crystal; symmetry; functional; ΔHf [eV per atom]
CeSCl; Pbca; r2SCAN+rVV10; -2.6
FrRb3At4; Cmmm; r2SCAN+rVV10; -1.5
RhPt5B3; C2/m; DFT (r2SCAN); -0.2
ScNi₅ intermetallic; P6/mmm; DFT (r2SCAN); -0.3
cesium potassium gold oxide Cs₄K₃Au₃O₂; Immm; DFT (r2SCAN); -0.7
lithium indium oxide Li₅InO₄; P2/m; DFT (r2SCAN); -2.0
terbium iron iodide Tb₇FeI₁₂; R3̄; r2SCAN+rVV10; -1.4
LaZnSn intermetallic; P6₃/mmc; DFT (r2SCAN); -0.7